DFT results

CsHg2InF6 [I-4] was studied in DFT-HSE06, where its theoretical least direct gap equals 3.91 eV. MgPt [P4/mmm] was studied in anisotropic Eliashberg theory in PBEsol, where its superconducting temperature by anisotropic Eliashberg theory equals 0.0 K. Within r2SCAN+U, Li2CrO3 [Cmc21] is found to have a largest atomic moment of 1.53 μB, a magnetisation of 0.37 T and a lead of parallel spins over the best other order of 1 meV per magnetic atom. Within r2SCAN+rVV10, Pd₆TlTe₂ [I4mm, No. 107] is found to have a density of 10.72 g/cm³, an energy above competing phases of 0 meV/atom, a cohesive energy of 4.11 eV/atom and a states at Fermi level of 0.32 per eV per atom.